DFT results

crystal, case, functional, remark, length of the shortest adsorbate-to-surface F-O bond [Å], "O-H(surf)···F hydrogen bond length (shortest, H···F) [Å]"
"atomic F adsorbed on hydroxylated rutile SnO2(110), with 4.7 terminal OH and 4.7 bridging OH per nm²", adsorbate density 0.78 nm^-2, r2SCAN+rVV10, "at best metastable, as a reacted form is lower in r2SCAN+rVV10", 2.03, 1.41